Simulation summary

## BH3 adsorbed on bare α-Al2O3(0001), coverage 0.73 per nm², intact
r2SCAN+rVV10 results
net Bader charge on the adsorbate: -0.03 e
vacuum level shift on adsorption: 0.20 eV

## SiH3 on Ru(0001)-(1×1)-H with H in fcc hollow sites, molecularly adsorbed at 0.99 per nm²
r2SCAN+rVV10 results
remark: a bond of the surface opens
net Bader charge on the adsorbate: 0.54 e
work function change on adsorption: -0.27 eV
magnitude of the adsorbate's Hirshfeld spin moment: 0.00 μB

## HF adsorbed on GaN(0001), with three F for every four top Ga atoms, coverage 0.95 per nm², intact
r2SCAN+rVV10 results
remark: partly dissociated, with a bond stretched by over 18%; the slab has an unscreened polarization field; a bond of the surface opens
net Bader charge on the adsorbate: 0.01 e
vacuum level shift on adsorption: 0.00 eV

## Ir(211) with adsorbed CH2CC
rev-vdW-DF2 results
net Bader charge on the adsorbate: -0.53 e
work function change on adsorption (one adsorbate per 1.09 nm²): -0.31 eV
highest harmonic wavenumber of the adsorbate: 3098 cm-1

## adsorbed SiCH2CHCH2 on Co/Si-terminated CoSi2(110)
rev-vdW-DF2 results
net Bader charge on the adsorbate: 0.13 e
work function change on adsorption (one adsorbate per 1.21 nm²): -0.66 eV
highest harmonic wavenumber of the adsorbate: 3110 cm-1

## SiI4 adsorption complex on OH-covered amorphous HfO2, with 6.7 OH groups/nm², molecularly adsorbed at 0.84 per nm²
r2SCAN+rVV10 results
remark: one small patch, and a learned potential made the glass; at best metastable, as a reacted form is lower in r2SCAN+rVV10
net Bader charge on the adsorbate: 0.19 e
vacuum level shift on adsorption: 1.55 eV

## SiHCl2 adsorbed on CsCl-type RuSi(110) with Ru/Si termination
rev-vdW-DF2 results
net Bader charge on the adsorbate: -0.02 e
work function change on adsorption (one adsorbate per 0.97 nm²): 0.33 eV
highest harmonic wavenumber of the adsorbate: 1648 cm-1

## adsorbed MoO2Br2 on Mo(110) with preadsorbed C2H5 at 3.6 per nm², slab cell with a surface area of 1.12 nm²
rev-vdW-DF2 results
remark: the layer rearranges into a higher form than its reference, and a lower one may exist
net Bader charge on the adsorbate: -2.15 e
work function change on adsorption: 0.74 eV
highest harmonic wavenumber of the adsorbate: 552 cm-1

## trimethylchlorosilane adsorbed on clean RuAl(110), molecularly adsorbed at 1.00 per nm²
r2SCAN+rVV10 results
remark: at best metastable, as a reacted form is lower in r2SCAN+rVV10
net Bader charge on the adsorbate: -0.01 e
work function change on adsorption: -1.15 eV

## SiI4 on Si(111) terminated by one H atom per surface Si atom, molecularly adsorbed at 0.87 per nm²
r2SCAN+rVV10 results
net Bader charge on the adsorbate: 0.02 e
vacuum level shift on adsorption: -0.04 eV

## TiBr4 adsorption complex on OH-covered amorphous SiO2, with 4.1 OH groups/nm², molecularly adsorbed at 0.69 per nm²
r2SCAN+rVV10 results
remark: one small patch, and a learned potential made the glass; the surface is metastable, as it has a lower form
net Bader charge on the adsorbate: 0.06 e
vacuum level shift on adsorption: -0.05 eV

## hexafluorobutadiene adsorbed on a free sheet of graphene, molecularly adsorbed at 0.77 per nm²
r2SCAN+rVV10 results
net Bader charge on the adsorbate: -0.03 e
work function change on adsorption: 0.01 eV

## Ta(cyclo[CCHCHCHCH])(CO)4 adsorbed on Al-terminated Al3Ta(110)
rev-vdW-DF2 results
net Bader charge on the adsorbate: -3.73 e
work function change on adsorption (one adsorbate per 1.86 nm²): 0.57 eV
highest harmonic wavenumber of the adsorbate: 3121 cm-1

## Ru(EtCp)2 adsorbed on β-Si3N4(0001) with 6.0 F and 6.0 NH per nm², molecularly adsorbed at 0.67 per nm²
r2SCAN+rVV10 results
net Bader charge on the adsorbate: 0.04 e
vacuum level shift on adsorption: -0.07 eV

## cyclic CH(Si)CHCHCHCH adsorbed on Si-terminated Mo3Si(110)
rev-vdW-DF2 results
net Bader charge on the adsorbate: -0.07 e
work function change on adsorption (one adsorbate per 1.35 nm²): -0.33 eV
highest harmonic wavenumber of the adsorbate: 3142 cm-1

## adsorbed CH3N on ε-TaN(10-11) (N termination)
rev-vdW-DF2 results
net Bader charge on the adsorbate: -0.97 e
work function change on adsorption (one adsorbate per 1.12 nm²): -0.17 eV
highest harmonic wavenumber of the adsorbate: 2964 cm-1